Calculated properties

HfWTi2O8 (space group C2), neutral hafnium interstitial, calculated in a cell of 36 atoms by HSE06 → total spin moment per cell 4 μ_B
Ba3NiO4 (space group R-3c), substitutional germanium impurity at the nickel site, substituted fraction x = 1/4 by HLE16 → total spin moment per cell 6 μ_B, largest local spin magnetic moment μ_spin 1.244 μ_B
trigonal silver fulminate (AgNCO) (space group R-3), Sb substituting for C, 1 in 6 by GAM → total spin moment per cell 1 μ_B, largest local spin magnetic moment μ_spin 0.392 μ_B
zinc-blende BP (space group F-43m), substitutional tellurium impurity at the boron site, substituted fraction x = 1/27 by WC (remark: doubtful) → total spin moment per cell 0.000 μ_B, largest local spin magnetic moment μ_spin 0.000 μ_B
B1 MgSe, substitutional nickel impurity at the magnesium site, substituted fraction x = 1/27 by PBEsol+U → total spin moment per cell 1.998 μ_B, largest local spin magnetic moment μ_spin 1.531 μ_B
Cd2Zn2S3Se (space group Fmm2), Cu substituting for Zn, 10% Cu by LDA (remark: doubtful: the moment doesn't fit the electron count, so bands are partly filled on this k-mesh) → total spin moment per cell 0.726 μ_B, largest local spin magnetic moment μ_spin 0.225 μ_B
YScIn2N4 (space group P2/m), substitutional lead impurity at the scandium site, substituted fraction x = 1/4 by r²SCAN (remark: doubtful) → total spin moment per cell 0.333 μ_B, largest local spin magnetic moment μ_spin 0.058 μ_B
2H delafossite CuAlO2, substitutional zirconium impurity at the copper site, substituted fraction x = 1/8 by r²SCAN (remark: doubtful: the moment doesn't fit the electron count, so bands are partly filled on this k-mesh) → total spin moment per cell 1.56 μ_B, largest local spin magnetic moment μ_spin 0.341 μ_B
wurtzite-stannite MgCu2SiS4, substitutional antimony impurity at the silicon site, substituted fraction x = 1/4 by r²SCAN → total spin moment per cell 1 μ_B, largest local spin magnetic moment μ_spin 0.171 μ_B
CaAsSe3 (space group P1), substitutional silicon impurity at the arsenic site (site 1 of 2), substituted fraction x = 1/6 by vdW-DF2 → total spin moment per cell 0.999 μ_B, largest local spin magnetic moment μ_spin 0.168 μ_B
orthorhombic BaSi2, substitutional sodium impurity at the silicon site (site 2 of 3), substituted fraction x = 1/16 by PBEsol → total spin moment per cell 0.990 μ_B, largest local spin magnetic moment μ_spin 0.088 μ_B
NaYO2 (space group C2/c), neutral hydrogen at an interstitial site, calculated in a cell of 32 atoms by LDA → total spin moment per cell 0.938 μ_B, largest local spin magnetic moment μ_spin 0.330 μ_B
Ca2AuN (space group Cmcm), substitutional bismuth impurity at the gold site, with 25% bismuth by r²SCAN (remark: doubtful: the moment doesn't fit the electron count, so bands are partly filled on this k-mesh) → total spin moment per cell 1.04 μ_B, largest local spin magnetic moment μ_spin 0.145 μ_B
SnGaF5 (space group C2/c), substitutional thallium impurity at the tin site, substituted fraction x = 1/4 by AM05 → total spin moment per cell 1 μ_B, largest local spin magnetic moment μ_spin 0.401 μ_B
monoclinic ZrO2 (space group P21/c), Mn substituting for Zr, 1 in 8 by r2SCAN+rVV10 → total spin moment per cell 3 μ_B, largest local spin magnetic moment μ_spin 2.643 μ_B
RbSiH3 (space group P21/m), neutral H vacancy (site 1 of 2), 30-atom cell by LDA → total spin moment per cell 1 μ_B, largest local spin magnetic moment μ_spin 0.792 μ_B